{"formula": "Sr-La-Ru compound SrLa2Ru", "sg": "R-3m, rhombohedral", "xc": "r²SCAN", "resistivity times mean free path along worst axis [×10⁻¹⁶ Ω m²]": 55.5}
{"formula": "barium strontium germanide BaSr2Ge", "sg": "Cmcm, orthorhombic", "xc": "r²SCAN", "resistivity times mean free path along worst axis [×10⁻¹⁶ Ω m²]": 259, "spin polarisation of current [%]": 5}
{"formula": "Ba-Ca-Zn compound BaCa2Zn", "sg": "Immm, orthorhombic", "xc": "r²SCAN", "resistivity times mean free path along worst axis [×10⁻¹⁶ Ω m²]": 29.4}
{"formula": "Ba-La compound BaLa2", "sg": "I4/mmm, tetragonal", "xc": "r²SCAN", "resistivity times mean free path along worst axis [×10⁻¹⁶ Ω m²]": 47.9}
{"formula": "La-Y-Cu compound LaY2Cu", "sg": "P4/mmm, tetragonal", "xc": "r²SCAN", "resistivity times mean free path along worst axis [×10⁻¹⁶ Ω m²]": 22.4}
{"formula": "Ba2SrZn2", "sg": "Cmmm", "xc": "r²SCAN", "resistivity times mean free path along worst axis [×10⁻¹⁶ Ω m²]": 64.4}
{"formula": "ordered Ba0.5Sr1.5Ag", "sg": "C2/m, monoclinic", "xc": "r²SCAN", "resistivity times mean free path along worst axis [×10⁻¹⁶ Ω m²]": 43.3, "spin polarisation of current [%]": 15}
{"formula": "La6CP2", "sg": "P21/c", "xc": "r2SCAN+rVV10", "resistivity times mean free path along worst axis [×10⁻¹⁶ Ω m²]": 83.3}
{"formula": "Sr-Al compound Sr2Al", "sg": "C2/m, monoclinic", "xc": "r²SCAN", "resistivity times mean free path along worst axis [×10⁻¹⁶ Ω m²]": 85.3}
{"formula": "La-Ag compound La2Ag3", "sg": "Cmcm, orthorhombic", "xc": "r²SCAN", "resistivity times mean free path along worst axis [×10⁻¹⁶ Ω m²]": 45.1}
{"formula": "Sr-Ca-Zn compound Sr2CaZn", "sg": "P4mm, tetragonal", "xc": "r²SCAN", "resistivity times mean free path along worst axis [×10⁻¹⁶ Ω m²]": 33.0, "spin polarisation of current [%]": 3}
{"formula": "TaNi14Si", "sg": "P4/mmm", "xc": "r²SCAN", "resistivity times mean free path along worst axis [×10⁻¹⁶ Ω m²]": 18.6, "spin polarisation of current [%]": 33}